First-principles data

compound, space group, theory, remark, formation energy [eV/atom]
CoAs2O6, No. 162, WC, doubtful: it includes the strain energy of another functional's geometry, -1.04
AlRu3Ti4, No. 47, r2SCAN, -, -0.71